First-principles data

According to PBE0, PbFe2TiO6 [R3, #146] (biaxial ε_∥ = +1%, (0001) plane) has a magnetization M of 0.00 Bohr magnetons per atom.
At the PBE+U level, Na2MnF6 [P-3m1, #164] shows a magnetization M of 0.33 Bohr magnetons per atom.
According to r2SCAN, CoPtSSe [P-6m2, #187] (remark: not the ground state) has a magnetization M of 0.38 Bohr magnetons per atom.
At the LDA level, MnFe2PdNi2 [Cm, #8] (biaxial ε_∥ = +2.4%, (001) plane) shows a magnetization M of 1.58 Bohr magnetons per atom.
At the PBE level, Cu3Fe [Fm-3m, #225] (keeping the Ni3Fe lattice) shows a magnetization M of 0.70 Bohr magnetons per atom.
According to PBEsol, a sheet of CoO2 (+3.2% uniaxial strain in its plane, at right angles to a shortest lattice vector, other dimensions held) has a magnetization M of 0.33 Bohr magnetons per atom.
According to PBEsol, MgCoO2 [Pmc2_1, #26] (biaxial ε_∥ = -2.25%, (001) plane) has a magnetization M of 0.00 Bohr magnetons per atom.
At the PBE+U level, CdCoV2O7 [Ima2, #46] shows a magnetization M of 0.00 Bohr magnetons per atom.